Calculated properties

When a 2D slab of cadmium(II) sulfide is calculated with PET-OMat-S (machine-learned potential), the lowest zone-centre optic mode frequency (negative when imaginary) is 58.25 cm-1.